kesterite Ag₂ZnGeS₄(1 1 0) slab in No. 82
functional: the study of adsorption in HSE06 (starting from r²SCAN's structures)
adsorption energy of CO by HSE06: -0.34 eV

Ag₂NiF₄(0 1 0) slab in No. 55
functional: the study of adsorption in HSE06 (starting from r²SCAN's structures)
adsorption energy of CO by HSE06: -0.27 eV

Zn2GeSe4 in I-4, (001) surface, slab: large
functional: the study of adsorption in HSE06 (starting from r²SCAN's structures)
adsorption energy of CO by HSE06: -0.29 eV

MgP4 in P21/c, (100) surface
functional: the study of adsorption in HSE06 (starting from r²SCAN+rVV10's structures)
adsorption energy of CO by HSE06: -0.37 eV

CuAlTe2 in I-42d, (100) surface, slab: large
functional: the study of adsorption in HSE06 (starting from r²SCAN's structures)
adsorption energy of CO by HSE06: -0.51 eV

Ba₆Mn₅O₁₆(0 1 0) slab in No. 64
functional: the study of adsorption in HSE06 (starting from r²SCAN+rVV10's structures)
adsorption energy of CO by HSE06: -0.20 eV

GaAlSb2 in P-4m2, (112) surface, slab: large
functional: the study of adsorption in HSE06 (starting from r²SCAN's structures)
adsorption energy of CO by HSE06: -0.53 eV

AgHg₂BSe₄(1 1 0) slab in No. 82
functional: the study of adsorption in HSE06 (starting from r²SCAN+rVV10's structures)
adsorption energy of CO by HSE06: -0.27 eV

Ba2ScPaO6 in Fm-3m, (210) surface, slab: large
functional: the study of adsorption in HSE06 (starting from r²SCAN's structures)
adsorption energy of CO by HSE06: -1.01 eV

Cu₂BeSnTe₄(1 1 0) slab in No. 82
functional: the study of adsorption in HSE06 (starting from r²SCAN's structures)
adsorption energy of CO by HSE06: -0.53 eV

BaZnVF₇(1 0 0) slab in No. 14
functional: the study of adsorption in HSE06 (starting from r²SCAN+rVV10's structures)
adsorption energy of CO by HSE06: -0.20 eV

MgHg₂Te₃(0 1 0) slab in No. 9
functional: the study of adsorption in HSE06 (starting from r²SCAN+rVV10's structures)
adsorption energy of CO by HSE06: -0.34 eV

ThHf₄N₆(1 3 0) slab in No. 63
functional: the study of adsorption in HSE06 (starting from r²SCAN's structures)
adsorption energy of CO by HSE06: -1.414 eV

Pd₄GeAs₃(0 1 1) slab in No. 6
functional: the study of adsorption in HSE06 (starting from r²SCAN's structures)
remark: on one of two sides that nearly tie
adsorption energy of CO by HSE06: -0.36 eV
adsorption energy of H less that of CO by HSE06: 0.29 eV

Cs₂UF₇(1 0 0) slab in No. 14
functional: the study of adsorption in HSE06 (starting from r²SCAN+rVV10's structures)
adsorption energy of CO by HSE06: -0.04 eV

beta-ZnP₂(1 0 0) slab
functional: the study of adsorption in HSE06 (starting from r²SCAN's structures)
adsorption energy of CO by HSE06: -0.37 eV